- zirconium(IV) oxide (#137), tetragonal structure, in shear on (011) along [100], other stresses relaxed: DFT (r2SCAN) ε_⊥ (normal to the slip plane) at shear strain γ = 1.4% 0.0 %, ε_⊥ (normal to the slip plane) at shear strain γ = 2.4% 0.0 %, ε_⊥ (normal to the slip plane) at shear strain γ = 3% -0.1 %, ε_⊥ (normal to the slip plane) at shear strain γ = 3.5% -0.1 %, ε_⊥ (normal to the slip plane) at shear strain γ = 3.9% -0.2 %, ε_⊥ (normal to the slip plane) at shear strain γ = 4.4% -0.2 %